With DFT-PBE, we obtain for MoCoNiSi3 [R3m] (+0.8% isotropic strain within the (0001) plane) a density of states within about 0.2 eV of the Fermi level of 0.697 states/eV per atom.